Computed values

ωB97M-V/SMD//B3LYP-D4 predicts that the intermediate in the aqueous oxidation of the Si-Si bond of Si(OSiH3)2(SiH3)-SiH3 (a cluster model of silicon under its native oxide) by H2O2 (3 further explicit waters, etchant at 1 mol/L, multistep oxidation; at this point: adduct) has a Si-Si Wiberg bond order (bond to the leaving group) of 0.90, an intrinsic atomic orbital charge on the central Si of 1.06 e and an intrinsic atomic orbital charge on the leaving Si of 0.32 e. ωB97M-V/SMD//B3LYP-D4 predicts that the first intermediate in the aqueous cleavage of the Si-Si bond of SiH2(OH)-SiF3 (a cluster model of silicon) by water (3 further explicit waters, in pure water, associative path; at this point: adduct) has a Si-Si Wiberg bond order (bond to the leaving group) of 0.80, an intrinsic atomic orbital charge on the central Si of 0.91 e and an intrinsic atomic orbital charge on the leaving Si of 1.54 e. ωB97M-V/SMD//B3LYP-D4 predicts that the first transition state in the aqueous cleavage of the Si-Si bond of Si(SiH3)F2-SiH3 (a cluster model of silicon) by H3PO4 (3 further explicit waters, etchant at 1 mol/L, associative path; at this point: Si-O forms) (remark: the vibrations don't confirm a saddle) has a Si-Si Wiberg bond order (bond to the leaving group) of 0.93, an intrinsic atomic orbital charge on the central Si of 1.16 e, an intrinsic atomic orbital charge on the leaving Si of 0.35 e and a Si-O Wiberg bond order (forming bond) of 0.26. ωB97M-V/SMD//B3LYP-D4 predicts that the second transition state in the aqueous oxidation of the Si-Si bond of Si(SiH3)(OH)F-SiH3 (a cluster model of silicon) by H2O2 (3 further explicit waters, etchant at 1 mol/L, multistep oxidation; at this point: Si-O forms, Si-Si breaks, O-O breaks and H transfer) has a Si-Si Wiberg bond order (bond to the leaving group) of 0.68, an intrinsic atomic orbital charge on the central Si of 1.24 e and an intrinsic atomic orbital charge on the leaving Si of 0.36 e.